{"formula": "tetragonal Sc5Si4(110) surface", "sg": "P4_12_12", "xc": "r²SCAN", "surface energy [J/m2]": 1.4}
{"formula": "spinel ZnCr2O4(310) surface", "xc": "r²SCAN", "remark": "may be polar", "surface energy [J/m2]": 2.0}
{"formula": "Ba8Pt8MoTe7O48", "sg": "P312", "case": "(11-20) surface", "xc": "r²SCAN", "surface energy [J/m2]": 1.6}
{"formula": "tetragonal MnPd7As2(001) surface", "sg": "I4/mmm", "xc": "r²SCAN", "surface energy [J/m2]": 1.0}
{"formula": "LiAg7Ga8O16", "sg": "P1", "case": "(111) surface", "xc": "r²SCAN", "remark": "may be polar", "surface energy [J/m2]": 1.0}
{"formula": "CuInSeS", "sg": "I212121", "case": "(102) surface", "xc": "r2SCAN+rVV10", "surface energy [J/m2]": 0.6}
{"formula": "triclinic Sr6Nb2O11(2-10) surface", "sg": "P1", "xc": "r²SCAN", "surface energy [J/m2]": 1.0}
{"formula": "orthorhombic La5Pb2As(100) surface", "sg": "Pbam", "xc": "r2SCAN+rVV10", "surface energy [J/m2]": 0.9}